r2SCAN+rVV10 predicts that the reconstructed clean β-Ga2O3(010) surface after adsorption of 7.3 H/nm² (1.37 nm² cell) (remark: a rebuilt layer, which a real surface needn't reach; from a provisional projection) has a mean H-Ga ICOHP for added H bonded to 1 Ga of -6.18 eV and an ICOBI_avg (H–Ga) for added H with 1 H–Ga bonds of 0.86.